First-principles data

r2SCAN+rVV10 gives SrEu2SbBr3 (P4/mmm, #123) a g(E_F) of 0.016 per eV per atom.